Computed values

crystal	space group	system	functional	result
CoTi2Si2	P4/mbm, no. 127	neutral v(Si) center, 30-atom cell	r2SCAN meta-GGA	DOS near E_F (about ±0.4 eV) 0.574 states/eV per atom
Pd2Ag5	C2/m, no. 12	neutral v(Ag) center (site 3 of 3), 28-atom cell	r2SCAN meta-GGA	mean radial displacement of the defect's first coordination shell (positive outward) -0.036 Å; largest displacement of a host atom 0.074 Å